tetragonal RbLi2BN2 (I4/mmm)
functional: PET-OMAD-S+D3(BJ) (machine-learned potential)
bulk modulus: 64 GPa

zinc blende Sn0.5Ge0.5, at 1 GPa
functional: TM
DOS within ~0.2 eV of E_F: 0.018 states/eV per atom

wurtzite CdSe, +0.75% uniaxial strain along [11-20]
functional: r²SCAN
strain energy E_s: 0.213 meV atom⁻¹
longitudinal stress in uniaxial tension (+) or compression (−): 0.314 GPa

trigonal Sn3Ge8C (P3m1)
functional: r²SCAN
V/N: 24.0 Å^3/atom